First-principles data

Q: What does HSE06 give for a Sn-on-Te substitution in wurtzite cadmium telluride [P63mc] (1 in 18)?
A: The lattice constant a is 4.623 Å, the lattice constant c is 7.670 Å, the mean distance from the doped site to its 4 nearest neighbours is 2.884 Å and the change in volume per atom is 0.352 %.